First-principles data

## BeSb$_{2}$ (R-3m)
r²SCAN+rVV10 results
ρ: 5.11 g/cm3
energy relative to competing phases: 498 meV per atom
cohesive energy: 2.65 eV/atom
DOS(E$_{F}$): 0.11 per eV per atom

## Bi$_{4}$IrO$_{9}$ (P1)
r2SCAN results
ρ: 9.39 g/cm3
energy relative to competing phases: 52 meV per atom
cohesive energy: 4.09 eV/atom

## Bi$_{3}$GaTe$_{6}$ (P2$_{1}$/c)
r²SCAN+rVV10 results
ρ: 7.01 g/cm3
energy relative to competing phases: 7 meV per atom
cohesive energy: 2.86 eV/atom

## HfMnNiZn$_{2}$Ge$_{4}$ (Amm2)
r2SCAN results
ρ: 7.38 g/cm3
energy relative to competing phases: 57 meV per atom
cohesive energy: 3.89 eV/atom
DOS(E$_{F}$): 0.19 per eV per atom

## Ti$_{5}$B$_{4}$S$_{3}$ (P-6m2)
PBEsol results
ρ: 4.69 g/cm3
energy relative to competing phases: 18 meV per atom
DOS(E$_{F}$): 0.20 per eV per atom

## SnVO$_{2}$ (Cmcm)
r²SCAN+U+rVV10 results
ρ: 5.31 g/cm3
energy relative to competing phases: 144 meV per atom
DOS(E$_{F}$): 0.28 per eV per atom

## InGeSb (I4/mmm)
r²SCAN+rVV10 results
ρ: 6.32 g/cm3
energy relative to competing phases: 320 meV per atom
cohesive energy: 2.98 eV/atom
DOS(E$_{F}$): 0.48 per eV per atom

## MgSc2WTe6 (P1)
r²SCAN+rVV10 results
ρ: 6.15 g/cm3
cohesive energy: 4.29 eV/atom
DOS(E$_{F}$): 0.14 per eV per atom